DFT results

Pt substituting for Ti in amorphous Ti47N33O20, unweighted average over sites by r²SCAN (remark: a learned potential made the glass) → Bader charge of Pt -0.49 e, Bader volume of Pt 19.2 Å³, magnetic moment of Pt 0 μB, distance from Pt to its nearest atom 2.05 Å
Ni2Al3 [No. 164], vacancy-mediated Pt diffusion, occupying the Al lattice site, associated with a missing Al atom by r²SCAN (remark: in the lowest pair an atom of Ni has filled the Al vacancy and left its own site empty) → Bader charge of Pt (in the lowest state) -2.09 e, magnetic moment of Pt (in the lowest state) 0 μB, relaxation volume (in the lowest state) -7.6 Å³, shortest Pt-Al distance (in the lowest state) 2.52 Å, shortest Pt-Ni distance (in the lowest state) 2.55 Å
bare (111)-oriented platinum surface, surface Pt atom (bonded to 9 Pt, and to N of the adsorbate; 0.1 Å above the adsorbate-free surface's top heavy atom; one of 2 alike) beside reacted SiH(NMe2)3 (split into C6H18N3Si (on Pt) and H (on Pt)), surface concentration Γ = 0.94 nm⁻² by r2SCAN on r2SCAN+rVV10 geometries (remark: other products may be lower) → Bader charge of Pt (ground state) 0.08 e, Bader charge of Pt (with the core hole, counting its charge) 0.11 e, range of the initial-state Pt 4f7/2 shifts over the like atoms (highest less lowest) 0.07 eV
Pt substituting for Nb in amorphous NbN, unweighted average over sites by r²SCAN (remark: a learned potential made the glass) → Bader charge of Pt -0.55 e, Bader volume of Pt 19.8 Å³, magnetic moment of Pt 0 μB, distance from Pt to its nearest atom 2.22 Å
TiSi [Pnma], Pt migration by the vacancy mechanism, on Si's site, paired with a vacancy of Si, axes b < c < a by r²SCAN → Bader charge of Pt (in the lowest state) -2.32 e, magnetic moment of Pt (in the lowest state) 0.01 μB, relaxation volume (in the lowest state) 3.2 Å³, shortest Pt-Si distance (in the lowest state) 2.41 Å, shortest Pt-Ti distance (in the lowest state) 2.53 Å